Calculated properties

HfTaSi, (001) film, about 7 Å thick (on the ordered crystal's own axes), with Nb for the outermost Hf
functional: TM
density of electronic states g(E) within roughly 0.2 eV on either side of the Fermi level: 0.543 states/eV per atom

TaNiGe(001) (space group Pnma), film thickness 10.7 Å
functional: DFT-PBEsol
density of electronic states g(E) within roughly 0.2 eV on either side of the Fermi level: 0.738 states/eV per atom